| Crystal | Symmetry | Functional | Height above the crystal of the lowest other structure found, in a learned potential at its own relaxed structures [meV per atom] |
|---|---|---|---|
| GdAuAl3 | I4mm | the learned potential PET-OMATPES | 126 |
| cubic AlGaIr | F-43m | the learned potential PET-MAD | -59 |